Simulation summary

## Na3Li3Cl4I2 (P2/m), neutral Cl vacancy (site 1 of 2), 24-atom cell, from the pure elements
GGA-PBEsol results
formation energy: 4.43 eV

## Ge3Si7 (P1), neutral Si vacancy (site 2 of 7), 30-atom cell, Ge-rich
GGA-PBE results
remark: doubtful
formation energy: 3.20 eV